## tetragonal Co₂Sr₂O₅ in P4/mmm, No. 123
r²SCAN+U results
E_f: -2.08 eV per atom

## YPtZn3 in P21/m
DFT-r2SCAN results
unscreened free-electron (Drude) plasma energy: 4.59 eV
smallest principal value of unscreened ħω_p: 3.95 eV
energy of the lowest plasmon mode: 12.94 eV
Q_LSP (−ε′/ε″) at 633 nm: 0.37
solar absorptance at zero transmittance: 34 %
fraction of daylight transmitted by a 10-nm-thick film: 24 %